Task: estimate the RPBE result for F diffusion along the Σ11 (113)[1-10] symmetric tilt grain boundary in fcc Ir (remark: the same calculation in r2SCAN missed its lab check).
Answer: segregation energy from its most stable site in bulk Ir (negative if bound) -1.08 eV